First-principles data

With ωB97M-V//ωB97X-D3(BJ), we obtain for the protonolysis reaction HfF4 + CH3CH(CH3)OH → Hf(CH3CH(CH3)O)F3 + HF in the gas phase (remark: this method missed its lab check on activation energies; the saddle lies below the separated products) an enthalpy barrier at 298 K with respect to the free reactants on the singlet potential energy surface of -15.1 kJ/mol.
Calculations on the gas-phase ligand exchange TaH(CH3)2Cl2 + SiH4 → TaH2(CH3)Cl2 + SiH3CH3 with PBE0-D3(BJ)//ωB97X-D3(BJ) (remark: not checked against measurements) yield an enthalpy barrier at 298 K with respect to the free reactants on the singlet potential energy surface of 75.9 kJ/mol.
Calculations on the gas-phase protolysis Co(EtCp)2 + CH3OH → Co(CH3O)(EtCp) + EtCpH (EtCpH: 1-ethylcyclopentadiene) with r²SCAN-D4//ωB97X-D3(BJ) (remark: the same calculation in ωB97M-V missed its lab check on activation energies; the saddle lies below the separated products; part of the path wasn't followed, so the barrier may be higher) yield an activation enthalpy at 298 K relative to the separated reactants on the doublet surface of 72.7 kJ/mol.
Calculations on the gas-phase abstraction Nb(CH3O)5 + O → Nb(CH3O)4(HCHO) + OH with ωB97M-V//ωB97X-D3(BJ) (remark: this method missed its lab check on activation energies) yield an enthalpy barrier at 298 K with respect to the free reactants on the triplet potential energy surface of -30.6 kJ/mol.